O atom in an interstitial site at the Σ5 (310) symmetric tilt grain boundary with tilt axis [001] in fluorite CoSi₂, one solute atom per 0.89 nm² by RPBE (remark: not checked against measurements; the host has moments that may be an artifact; the fracture surfaces are metastable) -> Rice-Wang strengthening energy per solute atom (positive = strengthening, negative = embrittling), solute in its most stable site on either fracture surface -1.22 eV
a-InZnO (In:Zn = 1:2), O atom (neighbours Zn at 2.00 Å (which has 4 O), Zn at 2.00 Å (4 O), Zn at 2.05 Å (4 O), In at 2.13 Å (3 O); 4.17 Å from the defect) at an O vacancy holding one H (charge 0; as H on metal; the missing O was bonded to 3 Zn; nearest metals Zn at 1.6 Å, Zn at 1.7 Å, Zn at 2.8 Å, Zn at 3.1 Å and In at 3.2 Å) by HSE06 on r²SCAN geometries (remark: not checked against measurements; a learned potential made the glass; this form is never the stable one in HSE06) -> one-third of the trace of the ¹⁷O hyperfine tensor -37.4 MHz, oxygen-17 principal hyperfine parameter A of smallest magnitude -24.0 MHz, ¹⁷O hyperfine tensor eigenvalue of second-largest magnitude -24.2 MHz, largest-magnitude ¹⁷O A-tensor principal component -63.9 MHz
a-InZnO (In:Zn = 1:3), Zn atom (bonded to 4 O; 3.85 Å from the defect) at interstitial H (charge -1; as a hydroxyl; nearest metals Zn at 2.3 Å, Zn at 2.3 Å, Zn at 2.4 Å, Zn at 2.5 Å and Zn at 2.7 Å) by r2SCAN (remark: not checked against measurements; a learned potential made the glass; it may ionize in a larger cell; metals trap two of the electrons, and in HSE06 such forms are almost never as stable as charge +1; includes a lasting rearrangement of the glass; without the cell's charged background, about 0.2 eV higher per unit of positive charge; with the core hole its sign may differ) -> initial-state Zn 1s core-level binding energy shift relative to the Zn average in the defect-free film -0.33 eV, initial-state contribution to the Zn 1s binding energy shift, referenced to the same atom with no defect present 0.16 eV
alpha-Al2O3 (R-3c), As on Al's site, charge -3, spin 1/2, about C1 symmetry, nucleus: Al with 6 O at 1.83 to 1.98 Å, 4.56 Å from the atom with the most spin by HSE06 (remark: this charge is never the stable one; the isotropic part lacks core polarization) -> smallest-magnitude principal value of the ²⁷Al hyperfine tensor 21.8 MHz, ²⁷Al principal hyperfine constant Aii (middle in magnitude) 22.0 MHz, largest-magnitude principal component of A(²⁷Al) 25.8 MHz